Calculated properties

vdW-DF3-opt2 run on Al3NPAs (P3m1, No. 156) finished: formation energy from the elements = -0.59 eV/atom
r2SCAN run on Ba4Tl3InAs4 (Cm, No. 8) finished: formation energy from the elements = -0.91 eV/atom
r2SCAN+D3(BJ) run on Ti2S3Se (C2/m, No. 12) finished: formation energy from the elements = -1.52 eV/atom
r2SCAN+D3(BJ)-ATM run on Ba3Br5Cl (Amm2, No. 38) finished: formation energy from the elements = -2.77 eV/atom
HSE06 run on ZrTaSi (Imma, No. 74) finished: formation energy from the elements = -0.52 eV/atom
PET-OMat-S (machine-learned potential) run on SnPb2Si (R3m) finished: formation energy from the elements = 0.33 eV/atom
HSE06 run on Hg2Pb5S4Se3 (R3m, No. 160) finished: formation energy from the elements = -0.42 eV/atom
HSE06 run on SrCaZnAs2 (Cmc2_1, No. 36) finished: formation energy from the elements = -1.13 eV/atom
PBEsol run on Ag2ZnGeSeS3 (Cm) finished: formation energy from the elements = -0.34 eV/atom
PET-OMat-S (machine-learned potential) run on niobium disilicide (NbSi2) (Cmcm, No. 63) finished: formation energy from the elements = -0.42 eV/atom [expt.: NbSi2 (hexagonal, P6222): formation enthalpy -138.1 kJ/mol, or -0.4771 eV/atom (298 K)]
r2SCAN run on Rb2InScS4 (P-3m1) finished: formation energy from the elements = -1.57 eV/atom
PBEsol run on Y3InSc4Te4 (I4mm, No. 107) finished: formation energy from the elements = -0.79 eV/atom
PBEsol run on Co2SiGe2 (P-3m1, No. 164) finished: formation energy from the elements = -0.30 eV/atom
PBEsol run on Zn4SSeTe2 (P3m1, No. 156) finished: formation energy from the elements = -0.52 eV/atom
LDA run on AlIrF6 (R-3, No. 148) finished: formation energy from the elements = -2.59 eV/atom
HSE06 run on Li3AgGe2O6 (P2_1, No. 4) finished: formation energy from the elements = -1.66 eV/atom